Q: What does SevenNet-l3i5 (machine-learned potential) give for Hf₃PN in #63?
A: The lowest optical-branch frequency at the BZ center (negative for an imaginary mode) is 72.95 1/cm.

Q: What does EAM (force field) give for NiCoFe in #62?
A: The lowest optical-branch frequency at the BZ center (negative for an imaginary mode) is 102.1 1/cm.

Task: estimate the PET-MAD-S 1.6 (machine-learned potential) result for Li₄La₄SiGe₃ in #5.
Answer: lowest optical-branch frequency at the BZ center (negative for an imaginary mode) 42.86 1/cm

Task: estimate the PBEsol+D3(BJ) result for RbCsH₂ in #123.
Answer: lowest optical-branch frequency at the BZ center (negative for an imaginary mode) 33.40 1/cm

Q: What does EAM (force field) give for Ni₆CuW in #123?
A: The lowest optical-branch frequency at the BZ center (negative for an imaginary mode) is 128.9 1/cm.

Q: What does MACE-MPA-0 (machine-learned potential) give for PbFe₂La in #194?
A: The lowest optical-branch frequency at the BZ center (negative for an imaginary mode) is -63.44 1/cm.

Q: What does PET-OMat-S (machine-learned potential) give for In₃ScC₃ in #194 (using the ScGa₃C₃ cell parameters)?
A: The lowest optical-branch frequency at the BZ center (negative for an imaginary mode) is 45.94 1/cm.

Task: estimate the rVV10 result for C₃H₆NSb in #15 (at 1 GPa).
Answer: lowest optical-branch frequency at the BZ center (negative for an imaginary mode) 33.13 1/cm